Computed values

Compound; Space group; Case; Method; Remark; Result
Ta₄Nb₃; R3̄m, No. 166; (101̄1) facet, terminated by Nb over Ta; DFT-r2SCAN; -; work function φ 3.88 eV
β-gallium oxide; C2/m, No. 12; Be-S pair (Be_Ga–S_O); DFT-HSE06; shallow levels aren't counted; "highest stable charge state q_max 3 e; lowest stable charge state -1 e"
Th₅Bi₃; P6₃/mcm, No. 193; (0001) facet, terminated by 2 Th over Th₃Bi₃; r2SCAN+rVV10; -; work function φ 3.15 eV
BaZrN₂; P4/nmm, No. 129; substitutional S impurity at the N site, Wyckoff 2c, x = 0.25, y = 0.25, z = 0.68; r2SCAN with HSE06 band edges; -; (1+/0) charge transition level below the CBM 0.00 eV
Ba₅Nb₂O₁₀; Cmc2₁, No. 36; (110) facet, terminated by a half layer of Ba₄O₂ over O; DFT-r2SCAN; -; "E_CBM − E_SS (lowest unoccupied surface state) 0.33 eV; isotropic part of the surface stress tensor (positive for tension) 0.6 N/m"
Sc₀.₂₅Cr₀.₇₅N; Fm3̄m, No. 225; substitutionally disordered alloy; DFT-r2SCAN; -; ΔH_f -1.17 eV/atom
ordered CuIn₀.₅Al₀.₅Se₂; I4̄, No. 82; Cu vacancy, Wyckoff 2c, x = 0, y = 0.5, z = 0.25; r2SCAN with HSE06 band edges; -; "(0/1−) charge transition level above the VBM 0.08 eV; (0/1−) charge transition level below the CBM 1.39 eV"
Nb₃As; P4₂/n, No. 86; (100) facet, terminated by Nb over Nb and As; DFT-r2SCAN; -; work function φ 3.56 eV
MnAuSn; F-43m; Mn and Sn on each other's sites, charge: 0; DFT-r2SCAN; -; ΔE for site exchange of a nearby atom pair 1.61 eV
ScVO₂(SeO₃)₂; P2₁/c, No. 14; substitutional Cr impurity at the Sc site, growth conditions giving the lowest defect formation energy; r2SCAN with HSE06 band edges; -; midgap formation energy 0.75 eV
CdBeTe₂; I4̄2d, No. 122; Cd-on-Te antisite defect; r2SCAN+rVV10 with HSE06 band edges; -; emission FWHM at room temperature for electron capture in charge state +1 0.34 eV
orthorhombic YF3; Pnma; neutral F vacancy, site 8d at 0.17 0.56 0.88, F-rich; DFT-r2SCAN; -; "formation energy before geometry optimization 6.86 eV; ΔM_tot 1 μB"
MgIr₃Si₇; R3̄c, No. 167; (0001) facet, terminated by Mg over 3 Si; DFT-r2SCAN; -; work function φ 4.12 eV
BiSe₂ (bismuth diselenide); C2/m, No. 12; substitutional S impurity at the Se site, 4i, frac. coords. 0.31 0 0.38, growth conditions minimizing the defect's E_form; r2SCAN+rVV10 with HSE06 band edges; -; midgap formation energy 0.03 eV
GeAsSe; Pnna; I on Se's site; r2SCAN+rVV10 with HSE06 band edges; further charges may be stable; "(1+/1−) charge transition level above the VBM 1.54 eV; (1+/1−) charge transition level below the CBM 0.72 eV"
monoclinic ZrO2; P21/c; Mg on Zr's site next to Mg on Zr's site; DFT-HSE06; "the host may rearrange around Mg_Zr–Mg_Zr(0); the host may rearrange around Mg_Zr–Mg_Zr(-1)"; "(0/1−) charge transition level above the VBM 1.63 eV; (0/1−) charge transition level below the CBM 3.58 eV"